formula	system	method	remark	result
a free-standing (111) film of 5 cation layers cut from polar orthorhombic (Pca21) ZrO2	polar axis c, at +1.5% biaxial strain, with 1 × (OH⁻ added on the positive face and H⁺ added on the negative face) per 47 Å² cell	r2SCAN+rVV10	not checked against measurements	⟨d_bond⟩ in cation layer 1 from the P+ face 2.148 Å; ⟨d_bond⟩ in cation layer 2 from the P+ face 2.154 Å; ⟨d_bond⟩ in cation layer 3 from the P+ face 2.157 Å; ⟨d_bond⟩ in cation layer 4 from the P+ face 2.155 Å; ⟨d_bond⟩ in cation layer 5 from the P+ face 2.131 Å
slab model of the orthorhombic Pca21 HfO2 (110) surface (free-standing, 8 cation layers)	polar c axis, 2 O replaced with F (2 F per O) on each face of a 36 Å² surface cell	r2SCAN+rVV10	not checked against measurements	mean cation–anion bond length in cation layer 1 (numbered from the surface, average of the two faces) 2.045 Å; mean cation–anion bond length in cation layer 2 (numbered from the surface, average of the two faces) 2.111 Å; mean cation–anion bond length in cation layer 3 (numbered from the surface, average of the two faces) 2.125 Å; mean cation–anion bond length in cation layer 4 (numbered from the surface, average of the two faces) 2.126 Å
slab model of the orthorhombic Pca21 Hf0.5Zr0.5O2 (001) surface (free-standing, 8 cation layers)	polar axis: c, cation order: alternating Hf/Zr planes, in-plane lattice: relaxed, areas: as cut, adsorbates: none, face labels: by as-cut polarization	r2SCAN+rVV10	not checked against measurements; the film left that phase as it relaxed, and what it became depends on the search	⟨d_bond⟩ in cation layer 1 from the P+ face 2.070 Å; ⟨d_bond⟩ in cation layer 2 from the P+ face 2.112 Å; ⟨d_bond⟩ in cation layer 3 from the P+ face 2.123 Å; ⟨d_bond⟩ in cation layer 4 from the P+ face 2.124 Å; ⟨d_bond⟩ in cation layer 5 from the P+ face 2.124 Å; ⟨d_bond⟩ in cation layer 6 from the P+ face 2.123 Å